isolated system of one neutral beryllium atom and one neutral silicon atom, b = 0 trajectory on the lowest electronic state found, as a function of relative translational energy by scalar-relativistic ωB97M-V (remark: not checked against measurements) -> r_min at 1 eV 1.605 angstrom, r_min at 3 eV 1.483 angstrom, r_min at 10 eV 1.231 angstrom, r_min at 30 eV 0.909 angstrom, r_min at 100 eV 0.621 angstrom, r_min at 300 eV 0.4235 angstrom